Computed values

Task: estimate the DFT-PBEsol result for wurtzite AlN with 8.33% Y on the cation sublattice, the Y atoms filling neighboring basal planes in turn (stress-free, Al44Y4N48 cell) (remark: the same calculation in r2SCAN+rVV10 missed its lab check).
Answer: electromechanical coupling coefficient k_t² 8.6 %

Task: estimate the DFT (LDA) result for wurtzite AlN with Mg on 12.5% of the cation sites and Hf on 12.5% of the cation sites, with the dopants confined to every second basal plane (stress-free, Al36Mg6Hf6N48 cell) (remark: the same calculation in r2SCAN+rVV10 missed its lab check).
Answer: electromechanical coupling coefficient k_t² 12.1 %